Simulation summary

tetragonal AlCuNi2 (space group I4/mmm) was studied in r²SCAN+rVV10, where its near-Fermi-level density of states (DOS, window half-width ≈ 0.2 eV) equals 0.305 states/eV per atom, its mean carrier speed at the Fermi energy equals 7.082 10⁵ m/s, its direction-averaged Drude plasma frequency equals 6.173 eV, its in-plane Drude plasma frequency equals 5.120 eV, its intraband plasma energy for polarisation parallel to the c axis equals 7.867 eV and its orientationally averaged ρλ figure of merit equals 9.753 10⁻¹⁶ Ω m².
Within LDA (VWN)+SOC, cubic ZnSr2Mg (space group Fm-3m) (constrained to the MgLa2Zn lattice) is found to have a near-Fermi-level density of states (DOS, window half-width ≈ 0.2 eV) of 0.603 states/eV per atom and a mean carrier speed at the Fermi energy of 4.557 10⁵ m/s.
hexagonal InZr4N2S (space group P-6m2) was studied in mBEEF, where its near-Fermi-level density of states (DOS, window half-width ≈ 0.2 eV) equals 0.383 states/eV per atom.
Within GAM, PtAuBi3 (space group P21/m) (remark: doubtful: it relaxed to a cell whose proportions differ from the given one's by over 8%) is found to have a near-Fermi-level density of states (DOS, window half-width ≈ 0.2 eV) of 0.449 states/eV per atom.
trigonal V5ZrO3 (space group P31m) was studied in PBEsol, where its near-Fermi-level density of states (DOS, window half-width ≈ 0.2 eV) equals 0.837 states/eV per atom.
Within HSEsol, rhombohedral Al2PtCa (space group R3m) is found to have a near-Fermi-level density of states (DOS, window half-width ≈ 0.2 eV) of 0.349 states/eV per atom and a mean carrier speed at the Fermi energy of 8.042 10⁵ m/s.
tetragonal TiLaSiGe2 (space group I-4m2) (constrained to the LaTiAlGe2 lattice) was studied in SCAN, where its near-Fermi-level density of states (DOS, window half-width ≈ 0.2 eV) equals 0.904 states/eV per atom.
V2IrC (space group R3m) was studied in LDA, where its near-Fermi-level density of states (DOS, window half-width ≈ 0.2 eV) equals 0.625 states/eV per atom and its mean carrier speed at the Fermi energy equals 2.993 10⁵ m/s.
hexagonal BaSbSi (space group P-6m2) (constrained to the BaGeSi lattice) was studied in vdW-DF3-opt2, where its near-Fermi-level density of states (DOS, window half-width ≈ 0.2 eV) equals 0.509 states/eV per atom.
Within PBEsol, orthorhombic GaAl5 (space group Cmmm) is found to have a near-Fermi-level density of states (DOS, window half-width ≈ 0.2 eV) of 0.415 states/eV per atom.
tetragonal CuRhZrSi2 (space group I-4m2) was studied in BEEF-vdW, where its near-Fermi-level density of states (DOS, window half-width ≈ 0.2 eV) equals 0.483 states/eV per atom.
Within PBEsol, trigonal Mo2VS3Se3 (space group P3m1) (remark: doubtful) is found to have a near-Fermi-level density of states (DOS, window half-width ≈ 0.2 eV) of 0.471 states/eV per atom and a max. atomic spin moment ms of 0.740 Bohr magnetons.
hexagonal Al2MnSi (space group P6_3/mmc) was studied in PBEsol, where its near-Fermi-level density of states (DOS, window half-width ≈ 0.2 eV) equals 0.435 states/eV per atom, its VRH shear modulus G equals 88.91 GPa, its E_VRH equals 222.5 GPa, its C11 equals 299.9 GPa, its C12 equals 139.4 GPa and its C13 equals 57.57 GPa.
Within r2SCAN, cubic NiCo3 (space group Pm-3m) (3 GPa) is found to have a near-Fermi-level density of states (DOS, window half-width ≈ 0.2 eV) of 0.757 states/eV per atom, a mean carrier speed at the Fermi energy of 3.773 10⁵ m/s, a near-EF spin polarization of -67.49 % and a max. atomic spin moment ms of 1.957 Bohr magnetons.
Ca2YS3 (space group P-3m1) (+1.5% uniaxial strain along [0001]) was studied in r2SCAN, where its near-Fermi-level density of states (DOS, window half-width ≈ 0.2 eV) equals 0.217 states/eV per atom, its elastic strain energy equals 1.550 meV/atom and its stress along the uniaxial loading direction (positive for tension) equals 1.505 GPa.
A15 InNb3 (3 GPa) was studied in r2SCAN, where its near-Fermi-level density of states (DOS, window half-width ≈ 0.2 eV) equals 1.450 states/eV per atom.
Ca3ZnAl3Ge2 (space group P-62m) was studied in optB88-vdW, where its near-Fermi-level density of states (DOS, window half-width ≈ 0.2 eV) equals 0.338 states/eV per atom.
Within r2SCAN, hexagonal Al2CoSi (space group P6_3/mmc) is found to have a near-Fermi-level density of states (DOS, window half-width ≈ 0.2 eV) of 0.344 states/eV per atom.
cubic In2Ir (space group Fm-3m) was studied in LDA, where its near-Fermi-level density of states (DOS, window half-width ≈ 0.2 eV) equals 0.491 states/eV per atom and its mean carrier speed at the Fermi energy equals 8.215 10⁵ m/s.
trigonal Pt2WSSe5 (space group P3m1) was studied in r2SCAN, where its near-Fermi-level density of states (DOS, window half-width ≈ 0.2 eV) equals 0.133 states/eV per atom.
orthorhombic ZrWO4 (space group Imm2) (constrained to the WMoO4 lattice) was studied in PBEsol+U, where its near-Fermi-level density of states (DOS, window half-width ≈ 0.2 eV) equals 0.267 states/eV per atom.
monoclinic Hg4S2SeTe (space group C2/m) was studied in r2SCAN, where its near-Fermi-level density of states (DOS, window half-width ≈ 0.2 eV) equals 0.415 states/eV per atom.
Within r2SCAN, tetragonal CuRhAg4 (space group I422) is found to have a near-Fermi-level density of states (DOS, window half-width ≈ 0.2 eV) of 0.402 states/eV per atom.
Ru3Ni (space group Pmm2) was studied in PBEsol, where its near-Fermi-level density of states (DOS, window half-width ≈ 0.2 eV) equals 0.999 states/eV per atom, its mean carrier speed at the Fermi energy equals 3.576 10⁵ m/s, its VRH shear modulus G equals 153.2 GPa, its E_VRH equals 395.9 GPa, its direction-averaged Drude plasma frequency equals 5.970 eV and its orientationally averaged ρλ figure of merit equals 6.265 10⁻¹⁶ Ω m².